Computed values

| Compound | Case | Functional | Remark | Shortest bond from adsorbate Mo to surface Mo [Å] | Shortest bond from adsorbate C to surface Mo [Å] | Shortest bond from adsorbate H to surface Mo [Å] | Longest C-C bond length within the adsorbate [Å] | Longest Mo-C bond length within the adsorbate [Å] | Longest Mo-H bond length within the adsorbate [Å] |
|---|---|---|---|---|---|---|---|---|---|
| MoH2Cp2 adsorbed on Mo(321) precovered with 10.8 O per nm² | slab cell with a surface area of 1.67 nm² | rev-vdW-DF2 | an adsorbate's ring lies on the surface, and has nearly left its metal; an adsorbed state may be short-lived; it may split as it lands | 2.60 | 2.13 | 1.90 | 1.52 | 2.44 | 2.14 |